With PBEsol0, we obtain for trigonal NaSrLaF₆ (#143) a calculated widest gap near the Fermi level of 10.17 eV and a calculated gap between filled and empty levels of 10.17 eV.
With B3LYP, we obtain for the V_S⁰ defect in monoclinic mercurous sulphate (#13) (28-atom supercell) a calculated gap between filled and empty levels of 2.405 eV.
With HSE06, we obtain for the Na_K defect (next to 6 Bi and 8 K) in rhombohedral K₅AuBi₂ (#166) (1/20 substitution) a calculated widest gap near the Fermi level of 0.691 eV and a calculated gap between filled and empty levels of 0.691 eV.
Calculations on Cu2CdPbTe4 (Fmm2) with HSE06 yield a density of states within about 0.4 eV of the Fermi level of 0.123 states/eV per atom.
Calculations on monoclinic ordered LaPdAl₁.₅Ga₀.₅Ge (#5) with r2SCAN yield a density of states within about 0.4 eV of the Fermi level of 0.246 states/eV per atom and an energy of mixing from LaPdGa2Ge and LaPdAl2Ge in the Imm2 structure of 8.705 meV/atom.
With PBEsol, we obtain for monoclinic In₃AlGa₂P₆ (#8) a volume of 22.7 Å³/atom.
Calculations on trigonal Ga₆P₅Sb (#156) with HSE06 yield a calculated widest gap near the Fermi level of 0.327 eV and a calculated gap between filled and empty levels of 0.327 eV.
With HSE06, we obtain for the Cl_Br defect in a sheet of Sr₂SeBr₂ (1/14 substitution) a calculated widest gap near the Fermi level of 4.491 eV and a calculated gap between filled and empty levels of 4.491 eV.
With r2SCAN, we obtain for orthorhombic YbCeSe₃ (#63) a density of states within about 0.2 eV of the Fermi level of 1.933 states/eV per atom.
With HSE06, we obtain for the Rh_Ti⁰ defect in hexagonal Ti₃Rh₂In₃ (#189) (24-atom supercell, referenced to the pure elements) (remark: doubtful: it includes the strain energy of another functional's geometry) a formation energy of 1.09 eV.
With PET-MAD-S 1.6 (machine-learned potential), we obtain for orthorhombic ordered In₀.₇₅Ga₀.₂₅As (#38) a volume of 28.4 Å³/atom.
With HSE06, we obtain for hexagonal Y₂Fe₃Si(101̄0) (#194) (8.8 Å thick film) a calculated band gap of 0.00 eV.